rev-vdW-DF2 run on surface reaction CH3CH(CH3)OH(ad) → CH3CH(CH2)OH(ad) + H(ad) on ethylbenzene-modified Ru(0001) (1.3 molecules nm⁻²), 1.59 nm² cell, PhEt: ethylbenzene (remark: this method missed its lab check on clean surfaces' barriers; any barrier to entering the layer is left out) finished: saddle-point energy with respect to the gaseous reactant = -0.06 eV
r2SCAN+rVV10//rev-vdW-DF2 run on reaction Si2Cl6* → 2 SiCl3* on Si-terminated CoSi2(111) precovered with 3.4 acac per nm², 1.49 nm² cell, acac: acetylacetonate (remark: the same calculation in rev-vdW-DF2 missed its lab check on clean surfaces' barriers; the layer has a lower arrangement that the search missed; counts from the reactant's rearranged layer; the top may be too high, as its layer is in a higher form than the reactant's; the barrier may be too low, as DFT didn't follow the whole path) finished: saddle-point energy with respect to the gaseous reactant = 2.17 eV